PBEsol run on Al8AsP3Sb4 (R3m, no. 160), +3% uniaxial strain along [11-20] finished: lattice constant a = 8.253 Å, lattice constant c = 20.21 Å, density = 3.569 g/cm³, mean distance to the nearest neighbour = 2.465 Å, shortest distance from P to its first shell of neighbours = 2.381 Å, longest distance from P to its first shell of neighbours = 2.512 Å
PBEsol run on CdO8Sn2Zn3 (Pm, no. 6), -3.6% uniaxial strain along [001] finished: lattice constant a = 5.384 Å, lattice constant b = 3.302 Å, lattice constant c = 9.277 Å, density = 6.786 g/cm³, mean distance to the nearest neighbour = 1.988 Å, shortest distance from Cd to its first shell of neighbours = 2.078 Å
PBE run on GeMoSi (I4mm, no. 107), +3% biaxial strain in the (001) plane finished: lattice constant a = 3.376 Å, lattice constant c = 7.995 Å, density = 7.169 g/cm³, mean distance to the nearest neighbour = 2.624 Å, shortest distance from Mo to its first shell of neighbours = 2.661 Å, longest distance from Mo to its first shell of neighbours = 2.736 Å
PBEsol run on Ti3VO8 (Cmmm), +2.4% biaxial strain in the (001) plane finished: lattice constant a = 6.616 Å, lattice constant b = 6.649 Å, lattice constant c = 5.745 Å, density = 4.239 g/cm³, mean distance to the nearest neighbour = 1.924 Å, shortest distance from V to its first shell of neighbours = 1.901 Å